First-principles data

With r²SCAN+rVV10, we obtain for Cl4 Li1 Pb1 Tl1 in P2₁/m a number of 6s electrons per thallium atom in filled states of 2.0, a mean energy of the filled thallium 6s states measured from the valence band edge of -2.80 eV, a number of 6p electrons per thallium atom in filled states of 0.7, a number of 6s electrons per lead atom in filled states of 2.0, a mean energy of the filled lead 6s states measured from the valence band edge of -5.84 eV and a number of 6p electrons per lead atom in filled states of 1.2.